First-principles data

Task: estimate the r²SCAN result for Ag5Zn in Cm.
Answer: mean Bader basin volume (Ag) 17.3 Å³ and mean Bader basin volume (Zn) 13.9 Å³